{"compound": "FeVO4", "space_group": "C2221", "method": "r²SCAN+U", "ρ [g/cc]": 2.27, "energy above the convex hull of competing phases [meV per atom]": 56, "experiment": "FeVO4 (P-1): density 3.6 g/cm³"}
{"compound": "scandium zirconium phosphide (Sc2ZrP2)", "space_group": "P-3m1", "method": "rev-vdW-DF2", "ρ [g/cc]": 4.05, "energy above the convex hull of competing phases [meV per atom]": 115, "N(EF) [per eV per atom]": 0.35}
{"compound": "MnK2SiO5", "space_group": "P21", "method": "r²SCAN+U", "ρ [g/cc]": 3.26}
{"compound": "half-Heusler RhUSb", "method": "DFT-PBE", "ρ [g/cc]": 10.89, "energy above the convex hull of competing phases [meV per atom]": 10, "atomisation energy per atom [eV atom⁻¹]": 5.40, "N(EF) [per eV per atom]": 2.94}
{"compound": "H3B7O9", "space_group": "R3", "method": "DFT-PBE", "ρ [g/cc]": 0.73, "energy above the convex hull of competing phases [meV per atom]": 26, "atomisation energy per atom [eV atom⁻¹]": 5.99}
{"compound": "CoOsAs4", "space_group": "P2/m", "method": "DFT-r2SCAN", "ρ [g/cc]": 9.36, "energy above the convex hull of competing phases [meV per atom]": 21, "atomisation energy per atom [eV atom⁻¹]": 4.31, "N(EF) [per eV per atom]": 0.168}
{"compound": "NbRh3", "space_group": "Pm-3m", "method": "DFT-PBE", "ρ [g/cc]": 11.32, "energy above the convex hull of competing phases [meV per atom]": 7, "atomisation energy per atom [eV atom⁻¹]": 6.58, "N(EF) [per eV per atom]": 0.56}
{"compound": "intermetallic Sc2ZnIn", "space_group": "Fm-3m", "method": "DFT-r2SCAN", "ρ [g/cc]": 5.48, "atomisation energy per atom [eV atom⁻¹]": 3.44, "N(EF) [per eV per atom]": 0.76}
{"compound": "LiCu3Se3", "space_group": "Pmmn", "method": "r²SCAN+rVV10", "ρ [g/cc]": 5.39, "atomisation energy per atom [eV atom⁻¹]": 3.56, "N(EF) [per eV per atom]": 0.534}
{"compound": "potassium uranium technetium oxide (K2UTcO6)", "space_group": "R-3m", "method": "DFT-r2SCAN", "ρ [g/cc]": 5.52, "energy above the convex hull of competing phases [meV per atom]": 107, "atomisation energy per atom [eV atom⁻¹]": 5.46}
{"compound": "LaKP2S6", "space_group": "Pc", "method": "DFT-r2SCAN", "ρ [g/cc]": 2.95, "energy above the convex hull of competing phases [meV per atom]": 28, "atomisation energy per atom [eV atom⁻¹]": 4.10}
{"compound": "Li2CaN2", "space_group": "I4/mmm", "method": "DFT-r2SCAN", "ρ [g/cc]": 2.85, "energy above the convex hull of competing phases [meV per atom]": 179, "atomisation energy per atom [eV atom⁻¹]": 3.40}